Calculated properties

At the r²SCAN level, NdHg₂ in P6/mmm shows a Hg–Hg nearest-neighbor distance of 2.86 Å and a Nd–Hg nearest-neighbor distance of 3.37 Å.

According to r²SCAN, LaFeAsO in P4/nmm has a La–O nearest-neighbor distance of 2.37 Å and a Fe–As nearest-neighbor distance of 2.45 Å.

At the r²SCAN level, Ba₄AgBi₃O₁₂ in Im3̄m shows a Bi–O nearest-neighbor distance of 2.05 Å, an Ag–O nearest-neighbor distance of 2.24 Å and a Ba–O nearest-neighbor distance of 3.04 Å.

At the r²SCAN level, MgMnRu₄Ga₂ in P4/mmm shows a Mn–Ru nearest-neighbor distance of 2.57 Å, a Ru–Ga nearest-neighbor distance of 2.57 Å and a Mg–Ru nearest-neighbor distance of 2.64 Å.

At the r²SCAN level, TlBa₂NpF₈ in I4̄m2 shows a Np–F nearest-neighbor distance of 2.44 Å, a Ba–F nearest-neighbor distance of 2.68 Å and a Tl–F nearest-neighbor distance of 2.80 Å.

At the r²SCAN+rVV10 level, SnF₃ in P1̄ shows a Sn–F nearest-neighbor distance of 1.93 Å.

According to r²SCAN, Sr3Ag in Cmcm has a Sr–Ag nearest-neighbor distance of 3.28 Å.

According to r²SCAN, TiTaZn₂ in P4/mmm has a Ti–Zn nearest-neighbor distance of 2.77 Å and a Ta–Zn nearest-neighbor distance of 2.81 Å.

According to r²SCAN, YCu4Ga in F-43m has a Cu–Cu nearest-neighbor distance of 2.48 Å, a Cu–Ga nearest-neighbor distance of 2.92 Å and an Y–Cu nearest-neighbor distance of 2.92 Å.

At the r²SCAN+rVV10 level, NpCl₄F in I4/m shows a Np–F nearest-neighbor distance of 2.24 Å and a Np–Cl nearest-neighbor distance of 2.46 Å.

At the r²SCAN+U level, Na2ZnCoF7 in Imma shows a Co–F nearest-neighbor distance of 1.92 Å, a Zn–F nearest-neighbor distance of 1.96 Å and a Na–F nearest-neighbor distance of 2.21 Å.

At the r²SCAN level, ScPt2Zn in I4/mmm shows a Pt–Zn nearest-neighbor distance of 2.77 Å and a Sc–Pt nearest-neighbor distance of 2.77 Å.

According to r²SCAN, Ba₇In₄Ge₉ in Fmm2 has a Ge–Ge nearest-neighbor distance of 2.53 Å, an In–Ge nearest-neighbor distance of 2.61 Å and a Ba–Ge nearest-neighbor distance of 3.29 Å.

At the r²SCAN+rVV10 level, TlYGeTe3 in P21/m shows a Ge–Te nearest-neighbor distance of 2.69 Å, an Y–Te nearest-neighbor distance of 3.05 Å and a Tl–Te nearest-neighbor distance of 3.38 Å.

At the r²SCAN+U level, Sr₂FeGeO₆ in Fm3̄m shows a Ge–O nearest-neighbor distance of 1.89 Å, a Fe–O nearest-neighbor distance of 1.95 Å and a Sr–O nearest-neighbor distance of 2.72 Å.

At the r²SCAN level, MnFeIrGa in F4̄3m shows a Fe–Ir nearest-neighbor distance of 2.60 Å and a Mn–Ga nearest-neighbor distance of 2.60 Å.

According to r²SCAN+rVV10, As₂SeS₂ in R3̄m has an As–S nearest-neighbor distance of 2.50 Å and an As–Se nearest-neighbor distance of 2.78 Å.

According to r²SCAN, SrNb₂O₆ in P6₃/mcm has a Nb–O nearest-neighbor distance of 1.99 Å and a Sr–O nearest-neighbor distance of 2.56 Å.

At the r²SCAN+U level, BaYVO₄ in Pnma shows a V–O nearest-neighbor distance of 1.84 Å, an Y–O nearest-neighbor distance of 2.24 Å and a Ba–O nearest-neighbor distance of 2.72 Å.

According to r²SCAN+U, MgZn6V12O24 in P1 has a Zn–O nearest-neighbor distance of 1.89 Å, a V–O nearest-neighbor distance of 1.94 Å and a Mg–O nearest-neighbor distance of 2.06 Å.

At the r²SCAN level, Zr₆Pd₅Au in C2/m shows a Zr–Pd nearest-neighbor distance of 2.84 Å and a Zr–Au nearest-neighbor distance of 2.92 Å.

According to r²SCAN+rVV10, Ba₂CuAl in R3m has a Cu–Al nearest-neighbor distance of 2.60 Å, a Ba–Al nearest-neighbor distance of 3.41 Å and a Ba–Cu nearest-neighbor distance of 3.41 Å.

At the r²SCAN level, Ba₂CaCrN₄ in Pmmn shows a Cr–N nearest-neighbor distance of 1.74 Å, a Ca–N nearest-neighbor distance of 2.28 Å and a Ba–N nearest-neighbor distance of 2.74 Å.

At the r²SCAN level, Ag₂RuO₄ in Pnma shows a Ru–O nearest-neighbor distance of 1.76 Å and an Ag–O nearest-neighbor distance of 2.34 Å.

According to r²SCAN+rVV10, Yb₃SbI₂Br in P4/mmm has an Yb–Br nearest-neighbor distance of 3.06 Å, an Yb–I nearest-neighbor distance of 3.06 Å and an Yb–Sb nearest-neighbor distance of 3.06 Å.

According to r²SCAN, ZrCuZn in P6₃/mmc has a Cu–Zn nearest-neighbor distance of 2.53 Å and a Zr–Zr nearest-neighbor distance of 2.85 Å.

According to r²SCAN, TiCoCuIn in F4̄3m has a Co–In nearest-neighbor distance of 2.67 Å, a Ti–Co nearest-neighbor distance of 2.67 Å and a Ti–Cu nearest-neighbor distance of 2.67 Å.

According to r²SCAN, SrPd2In in R-3m has a Pd–In nearest-neighbor distance of 2.72 Å and a Sr–Pd nearest-neighbor distance of 3.08 Å.

According to r²SCAN+U+rVV10, K₂MnI₂Cl₂ in C2/m has a Mn–Cl nearest-neighbor distance of 2.38 Å, a K–Cl nearest-neighbor distance of 3.01 Å and a Mn–I nearest-neighbor distance of 3.07 Å.

According to r²SCAN+U+rVV10, NaCdCrCl6 in P-31c has a Cr–Cl nearest-neighbor distance of 2.36 Å, a Cd–Cl nearest-neighbor distance of 2.62 Å and a Na–Cl nearest-neighbor distance of 2.79 Å.

According to r²SCAN, CaAu₁₁Ga in C2/m has an Au–Ga nearest-neighbor distance of 2.55 Å, an Au–Au nearest-neighbor distance of 2.74 Å and a Ca–Au nearest-neighbor distance of 3.32 Å.

At the r²SCAN level, Sc₃FeZn₂ in P4/mmm shows a Sc–Fe nearest-neighbor distance of 2.79 Å and a Sc–Zn nearest-neighbor distance of 2.89 Å.